Simulation summary

At the r2SCAN with half a core hole level, an O atom (neighbours Zn at 1.93 Å (which has 4 O), In at 2.06 Å (6 O), In at 2.12 Å (5 O)) in non-crystalline InGaZnO4 (defect-free, quenched sample 2, 1 eV broadening, energy scale calibrated to ZnO's measured peak) (remark: not checked against measurements; a learned potential made the glass) shows an O K-edge XANES peak height (absolute cross section, peak 1 of 3) of 0.89 Mb, a σ_abs at O K-edge peak 2 of 3 of 1.18 Mb and an O K-edge XANES intensity at the top of peak 3 of 3 (as a cross section) of 0.42 Mb.

At the r2SCAN with half a core hole level, an O atom (of a hydroxyl; neighbours Zn at 2.01 Å (which has 6 O), In at 2.18 Å (5 O), In at 2.36 Å (6 O); H at 0.967 Å; 0.97 Å from the defect) at interstitial H (charge +1; as a hydroxyl; nearest metals Zn at 2.4 Å, In at 2.5 Å, Ga at 2.6 Å, Ga at 2.9 Å and In at 2.9 Å) in amorphous mixed oxide of indium, gallium and zinc in the atomic proportions 3:1:2 (1 eV broadening, energy scale calibrated to ZnO's measured peak) (remark: not checked against measurements; a learned potential made the glass; includes a lasting rearrangement of the glass) shows an O K-edge XANES peak height (absolute cross section, peak 1 of 2) of 0.80 Mb and a σ_abs at O K-edge peak 2 of 2 of 1.17 Mb.

At the r2SCAN with half a core hole level, an O atom (of a hydroxyl; neighbours Zn at 2.16 Å (which has 5 O), In at 2.20 Å (6 O), In at 2.26 Å (6 O); H at 0.977 Å; 0.98 Å from the defect) at interstitial H (charge +1; as a hydroxyl; nearest metals Zn at 2.5 Å, Zn at 2.5 Å, In at 2.6 Å, Zn at 2.7 Å and In at 2.7 Å) in amorphous mixed oxide of indium, gallium and zinc in the atomic proportions 1:1:4 (1 eV broadening, energy scale calibrated to ZnO's measured peak) (remark: not checked against measurements; a learned potential made the glass; includes a lasting rearrangement of the glass) shows an O K-edge XANES peak height (absolute cross section, peak 1 of 4) of 0.94 Mb, a σ_abs at O K-edge peak 2 of 4 of 0.92 Mb, an O K-edge XANES intensity at the top of peak 3 of 4 (as a cross section) of 1.04 Mb and a σ_peak (O K-edge, peak 4 of 4) of 1.01 Mb.

At the r2SCAN with a full core hole level, an O atom (neighbours Ga at 1.85 Å (which has 4 O), In at 2.15 Å (6 O), In at 2.18 Å (6 O); 3.21 Å from the defect) at an O vacancy (charge 0; the missing O was bonded to 2 In and 1 Ga; nearest metals Ga at 1.6 Å, In at 1.9 Å, In at 2.6 Å, In at 3.5 Å and In at 3.7 Å) in amorphous mixed oxide of indium, gallium and zinc in the atomic proportions 3:1:1 (1 eV broadening, energy scale calibrated to ZnO's measured peak) (remark: not checked against measurements; a learned potential made the glass; it may ionize in a larger cell) shows an O K-edge XANES peak height (absolute cross section, peak 1 of 3) of 1.31 Mb, a σ_abs at O K-edge peak 2 of 3 of 0.68 Mb and an O K-edge XANES intensity at the top of peak 3 of 3 (as a cross section) of 0.64 Mb.

According to LAK with a full core hole on r2SCAN geometries, an O atom (neighbours Ga at 1.92 Å (which has 5 O), In at 2.08 Å (6 O), In at 2.11 Å (6 O)) in amorphous mixed oxide of indium, gallium and zinc in the atomic proportions 2:1:1 (defect-free, quenched sample 4, 1 eV broadening, energy scale calibrated to ZnO's measured peak) (remark: not checked against measurements; a learned potential made the glass) has an O K-edge XANES peak height (absolute cross section, peak 1 of 4) of 0.86 Mb, a σ_abs at O K-edge peak 2 of 4 of 0.77 Mb, an O K-edge XANES intensity at the top of peak 3 of 4 (as a cross section) of 0.75 Mb and a σ_peak (O K-edge, peak 4 of 4) of 0.47 Mb.

At the r2SCAN with a full core hole level, an O atom (neighbours In at 2.11 Å (which has 5 O), In at 2.15 Å (6 O), In at 2.31 Å (6 O)) in amorphous mixed oxide of indium, gallium and zinc in the atomic proportions 5:1:3 (defect-free, quenched sample 1, 1 eV broadening, energy scale calibrated to ZnO's measured peak) (remark: not checked against measurements; a learned potential made the glass) shows an O K-edge XANES peak height (absolute cross section, peak 1 of 2) of 1.07 Mb and a σ_abs at O K-edge peak 2 of 2 of 0.80 Mb.

According to r2SCAN with a full core hole, an O atom (neighbours In at 2.05 Å (which has 5 O), In at 2.11 Å (6 O), In at 2.15 Å (6 O)) in amorphous In-Ga oxide (In:Ga = 3:1) (defect-free, quenched sample 1, 1 eV broadening, energy scale calibrated to ZnO's measured peak) (remark: not checked against measurements; a learned potential made the glass) has an O K-edge XANES peak height (absolute cross section, peak 1 of 4) of 1.40 Mb, a σ_abs at O K-edge peak 2 of 4 of 0.58 Mb, an O K-edge XANES intensity at the top of peak 3 of 4 (as a cross section) of 0.54 Mb and a σ_peak (O K-edge, peak 4 of 4) of 0.44 Mb.

At the r2SCAN with a full core hole level, an O atom (neighbours Zn at 1.95 Å (which has 5 O), Zn at 1.98 Å (4 O), Zn at 2.07 Å (5 O), In at 2.24 Å (6 O)) in amorphous oxide of In and Zn in the atomic ratio 1:1 (defect-free, quenched sample 2, 1 eV broadening, energy scale calibrated to ZnO's measured peak) (remark: not checked against measurements; a learned potential made the glass) shows an O K-edge XANES peak height (absolute cross section, peak 1 of 2) of 0.98 Mb and a σ_abs at O K-edge peak 2 of 2 of 1.16 Mb.

According to LAK with a full core hole on r2SCAN geometries, an O atom (neighbours Zn at 1.98 Å (which has 4 O), In at 2.10 Å (6 O), In at 2.15 Å (6 O), In at 2.28 Å (6 O)) in amorphous mixed oxide of indium, gallium and zinc in the atomic proportions 5:1:6 (defect-free, quenched sample 3, 1 eV broadening, energy scale calibrated to ZnO's measured peak) (remark: not checked against measurements; a learned potential made the glass) has an O K-edge XANES peak height (absolute cross section, peak 1 of 4) of 0.84 Mb, a σ_abs at O K-edge peak 2 of 4 of 0.76 Mb, an O K-edge XANES intensity at the top of peak 3 of 4 (as a cross section) of 0.70 Mb and a σ_peak (O K-edge, peak 4 of 4) of 0.31 Mb.

According to r2SCAN with half a core hole, an O atom (of a hydroxyl; neighbours Zn at 2.08 Å (which has 5 O), In at 2.27 Å (6 O), In at 2.32 Å (6 O); H at 0.971 Å; 0.97 Å from the defect) at interstitial H (charge +1; as a hydroxyl; nearest metals Zn at 2.4 Å, In at 2.5 Å, In at 2.8 Å, Ga at 2.9 Å and Zn at 2.9 Å) in amorphous In-Ga-Zn oxide (In:Ga:Zn = 1:3:2) (1 eV broadening, energy scale calibrated to ZnO's measured peak) (remark: not checked against measurements; a learned potential made the glass) has an O K-edge XANES peak height (absolute cross section, peak 1 of 3) of 0.96 Mb, a σ_abs at O K-edge peak 2 of 3 of 0.94 Mb and an O K-edge XANES intensity at the top of peak 3 of 3 (as a cross section) of 1.23 Mb.

According to r2SCAN with a full core hole, an O atom (neighbours Ga at 1.86 Å (which has 5 O), Ga at 1.88 Å (4 O), Ga at 1.90 Å (5 O)) in amorphous Ga2O3 (defect-free, quenched sample 4, rearranged to a lower form, 1 eV broadening, energy scale calibrated to ZnO's measured peak) (remark: not checked against measurements; a learned potential made the glass) has an O K-edge XANES peak height (absolute cross section, peak 1 of 3) of 0.85 Mb, a σ_abs at O K-edge peak 2 of 3 of 1.39 Mb and an O K-edge XANES intensity at the top of peak 3 of 3 (as a cross section) of 0.60 Mb.

At the r2SCAN with a full core hole level, an O atom (neighbours Zn at 1.91 Å (which has 4 O), Zn at 1.92 Å (5 O), In at 2.14 Å (6 O)) in amorphous mixed oxide of indium, gallium and zinc in the atomic proportions 1:1:2 (defect-free, quenched sample 4, 1 eV broadening, energy scale calibrated to ZnO's measured peak) (remark: not checked against measurements; a learned potential made the glass) shows an O K-edge XANES peak height (absolute cross section, peak 1 of 2) of 1.08 Mb and a σ_abs at O K-edge peak 2 of 2 of 0.65 Mb.